Calculated properties

Formula	Symmetry	Theory	Remark	Formation energy referenced to the Cm phases of Sr2Pb2As3Cl3 and Sr2Pb2Bi3Cl3 [meV per atom]
Sr2Pb2BiAs2Cl3	#8	PBE	doubtful: the cell and its end members may not have kept one structure	-0.461
Sr2Pb2Bi2AsCl3	#8	PBE	doubtful: the cell and its end members may not have kept one structure	0.034